Simulation summary

compound & space group & method & result \\
\hline
BaCa$_{2}$Au$_{2}$ & Cmc2$_{1}$ & r2SCAN & nearest neighbours (Ca–Au) 2.99 Å; nearest neighbours (Ba–Au) 3.43 Å \\
K$_{2}$DyBiSe$_{4}$ & P2/m & r2SCAN+rVV10 & nearest neighbours (Dy–Se) 2.88 Å; nearest neighbours (Bi–Se) 2.94 Å; nearest neighbours (K–Se) 3.25 Å \\
LiCdSI & R3m & r2SCAN+rVV10 & nearest neighbours (Li–S) 2.36 Å; nearest neighbours (Cd–S) 2.53 Å; nearest neighbours (Li–I) 2.71 Å \\
Tl$_{2}$Ag$_{2}$CdF$_{6}$ & C2/m & r2SCAN & nearest neighbours (Ag–F) 2.14 Å; nearest neighbours (Cd–F) 2.19 Å; nearest neighbours (Tl–F) 2.57 Å \\
Cs8Ga5H15 & Fd-3 & r2SCAN & nearest neighbours (Ga–H) 1.63 Å; nearest neighbours (Ga–Ga) 2.49 Å; nearest neighbours (Cs–H) 3.03 Å \\
La2RuZn & P21/m & r2SCAN & nearest neighbours (Ru–Zn) 2.69 Å; nearest neighbours (La–Ru) 2.82 Å \\
C$_{12}$H$_{15}$Cl$_{3}$ & P-1 & r2SCAN+rVV10 & nearest neighbours (C–H) 1.09 Å; nearest neighbours (C–C) 1.40 Å; nearest neighbours (C–Cl) 1.83 Å \\
Sc$_{2}$IrGa$_{6}$ & Cmmm & r2SCAN & nearest neighbours (Ga–Ga) 2.52 Å; nearest neighbours (Ir–Ga) 2.57 Å; nearest neighbours (Sc–Ga) 2.91 Å \\
LaY$_{4}$Cu$_{5}$ & P4/mmm & r2SCAN & nearest neighbours (Y–Cu) 2.95 Å; nearest neighbours (La–Cu) 3.18 Å \\
C$_{4}$H$_{9}$NO$_{4}$S & Pc & r2SCAN+rVV10 & nearest neighbours (H–N) 1.03 Å; nearest neighbours (H–O) 1.04 Å; nearest neighbours (C–H) 1.09 Å; nearest neighbours (C–O) 1.22 Å; nearest neighbours (C–S) 1.80 Å \\
RhGe$_{2}$Te$_{2}$Se$_{2}$ & C2/m & r2SCAN+rVV10 & nearest neighbours (Rh–Ge) 2.45 Å; nearest neighbours (Ge–Se) 2.47 Å; nearest neighbours (Rh–Te) 2.63 Å \\
Cs$_{3}$Nd$_{2}$ScTe$_{6}$ & C2/m & r2SCAN+rVV10 & nearest neighbours (Sc–Te) 2.99 Å; nearest neighbours (Nd–Te) 3.17 Å; nearest neighbours (Cs–Te) 3.74 Å \\
BeCr$_{2}$S$_{4}$ & Fd-3m & r2SCAN & nearest neighbours (Be–S) 2.14 Å; nearest neighbours (Cr–S) 2.40 Å \\
Y$_{8}$Ge$_{3}$PSe$_{4}$ & R-3m & r2SCAN & nearest neighbours (Y–P) 2.84 Å; nearest neighbours (Y–Ge) 2.85 Å; nearest neighbours (Y–Se) 2.97 Å \\
La3Ru4Sn13 & Pm-3n & r2SCAN & nearest neighbours (Ru–Sn) 2.67 Å; nearest neighbours (Sn–Sn) 3.04 Å; nearest neighbours (La–Sn) 3.43 Å \\
Na$_{3}$Cr$_{3}$TiO$_{8}$ & R-3m & r2SCAN+U & nearest neighbours (Ti–O) 1.96 Å; nearest neighbours (Cr–O) 2.01 Å; nearest neighbours (Na–O) 2.37 Å \\
Sr$_{2}$Pt$_{4}$Sn$_{3}$As & P-4m2 & r2SCAN & nearest neighbours (Pt–As) 2.63 Å; nearest neighbours (Pt–Sn) 2.63 Å; nearest neighbours (Sr–Sn) 3.46 Å \\
C$_{2}$H$_{5}$N$_{5}$ & P3$_{1}$ & r2SCAN+rVV10 & nearest neighbours (H–N) 1.04 Å; nearest neighbours (C–H) 1.09 Å; nearest neighbours (N–N) 1.30 Å; nearest neighbours (C–N) 1.33 Å \\
VPd$_{14}$Pt & P4/mmm & r2SCAN & nearest neighbours (V–Pd) 2.72 Å; nearest neighbours (Pd–Pd) 2.73 Å; nearest neighbours (Pd–Pt) 2.75 Å \\
Ba2MgPt2Sn3 & Cm & r2SCAN & nearest neighbours (Mg–Pt) 2.69 Å; nearest neighbours (Pt–Sn) 2.76 Å; nearest neighbours (Ba–Pt) 3.41 Å \\
TlPt$_{2}$S$_{3}$ & R-3m & r2SCAN+rVV10 & nearest neighbours (Pt–S) 2.35 Å; nearest neighbours (Tl–Pt) 3.05 Å \\
UO2Br2·3H2O & P21/c & r2SCAN+rVV10 & nearest neighbours (O–H) 0.97 Å; nearest neighbours (U–O) 1.76 Å; nearest neighbours (H–Br) 2.26 Å \\
MgRh$_{2}$SnO$_{6}$ & R3 & r2SCAN & nearest neighbours (Mg–O) 2.03 Å; nearest neighbours (Sn–O) 2.03 Å; nearest neighbours (Rh–O) 2.06 Å \\
BaSrAl$_{2}$Si$_{2}$ & P-3m1 & r2SCAN & nearest neighbours (Al–Si) 2.47 Å; nearest neighbours (Sr–Si) 3.41 Å; nearest neighbours (Ba–Al) 3.56 Å \\
Ti$_{2}$VRh$_{9}$ & P4/mmm & r2SCAN & nearest neighbours (Rh–Rh) 2.65 Å; nearest neighbours (V–Rh) 2.65 Å; nearest neighbours (Ti–Rh) 2.68 Å \\
Na$_{2}$AgP$_{4}$O$_{12}$ & C2/c & r2SCAN & nearest neighbours (P–O) 1.48 Å; nearest neighbours (Ag–O) 2.12 Å; nearest neighbours (Na–O) 2.26 Å \\
Y$_{2}$CoZn$_{3}$ & Cm & r2SCAN & nearest neighbours (Co–Zn) 2.51 Å; nearest neighbours (Zn–Zn) 2.52 Å; nearest neighbours (Y–Zn) 2.98 Å; nearest neighbours (Y–Co) 3.00 Å \\
Ba4MgIn3 & P4/mmm & r2SCAN & nearest neighbours (Ba–In) 3.69 Å; nearest neighbours (Ba–Mg) 3.74 Å \\
Ce3WO6Cl3 & P63/m & r2SCAN+U & nearest neighbours (W–O) 1.93 Å; nearest neighbours (Ce–O) 2.40 Å; nearest neighbours (Ce–Cl) 2.98 Å \\
Na$_{2}$WCl$_{6}$ & P2$_{1}$/c & r2SCAN+U+rVV10 & nearest neighbours (W–Cl) 2.38 Å; nearest neighbours (Na–Cl) 2.78 Å \\
K$_{2}$PtNp$_{3}$O$_{12}$ & R-3m & r2SCAN+U & nearest neighbours (Pt–O) 1.98 Å; nearest neighbours (Np–O) 1.99 Å; nearest neighbours (K–O) 3.14 Å \\
CeSmN$_{2}$ & R-3m & r2SCAN & nearest neighbours (Ce–N) 2.51 Å; nearest neighbours (Sm–N) 2.55 Å \\